{"compound": "Al(C2H5)(CH3O)(a) → Al(CH3O)(a) + C2H5(a) at the Al-terminated Al3Ta(110) surface", "method": "r2SCAN+rVV10//rev-vdW-DF2", "remark": "the same calculation in rev-vdW-DF2 missed its lab check", "activation barrier from the adsorbed reactant [eV]": 1.04}
{"compound": "Al(C2H5)I(a) → Al(C2H5)(a) + I(a) on the Al-terminated (001) face of θ-CuAl2", "method": "r2SCAN+rVV10//rev-vdW-DF2", "remark": "the same calculation in rev-vdW-DF2 missed its lab check; the saddle has no imaginary mode on a rigid slab", "activation barrier from the adsorbed reactant [eV]": 0.43}